Experiment gives Tl (P63/mmc) a work function of 3.7 eV (average over several experimental determinations). DFT-r2SCAN predicts that a (001)-oriented thallium surface (space group Fm3̄m, No. 225) has a work function Φ of 3.52 eV.
DFT-r2SCAN gives a (101)-oriented TaHfSi surface (space group Fmmm, No. 69) a work function Φ of 3.74 eV.
DFT-HSE06 gives CuSr₂O₂Cl (space group R3̄m, No. 166) a theoretical smallest direct gap of 4.28 eV and a theoretical E_gap with SO coupling of 4.18 eV.
r2SCAN+rVV10 gives In₃₂CAs₂₈P₄ (space group P2, No. 3) (without spin polarization) a formation energy per atom of -0.28 eV atom⁻¹.
r2SCAN+rVV10 gives a (100)-oriented perovskite GaTbO₃ surface a surface energy per unit area of 1.71 J/m².
DFT-r2SCAN predicts that Co₁₃Fe₄Nd₂ (space group R3m, No. 160) has a density of 8.44 g cm⁻³, an E_compound − E_competing phases of 68 meV/atom and a DOS(EF) of 0.84 per eV per atom.
r2SCAN+rVV10 predicts that In₄Au₆K (space group P6̄m2, No. 187) has a formation energy per atom of -0.22 eV atom⁻¹.
r2SCAN+rVV10 gives Ba2RhZn (space group P63/mmc) a density of 5.25 g cm⁻³, an E_compound − E_competing phases of -32 meV/atom, a cohesive energy of 3.31 eV atom⁻¹ and a DOS(EF) of 0.76 per eV per atom.
DFT-PBEsol predicts that Hf5Si3N (space group P63/mcm) has an average volume per atom of 15.9 Å^3/atom.
r2SCAN+rVV10 gives In₃₂CuAs₇P₂₄ (space group Cmm2, No. 35) a shear modulus of 30 GPa and a Young's modulus of 77 GPa.
HSEsol gives Cd₈Hg₃MgS₁₂ (space group P1, No. 1) a theoretical band-gap energy of 1.71 eV.
DFT-r2SCAN gives a (102)-oriented Zr₆O₂N surface (space group Pnnm, No. 58) a work function Φ of 2.99 eV.
r2SCAN+rVV10 gives Sr3GeS4 (space group R3m) a shear modulus of 25 GPa and a Young's modulus of 63 GPa.
DFT-HSE06 gives Ag₂SeF₆ (space group P4₂/mnm, No. 136) an average volume per atom of 16.7 Å^3/atom.
r2SCAN+rVV10 gives Al₈Cu₄Ce (space group I4/mmm, No. 139) a magnetization M of 0.00 μ_B/atom.
HSE06 with spin-orbit coupling where it matters gives ε-silver vanadium oxide a me* of 1.72 m₀.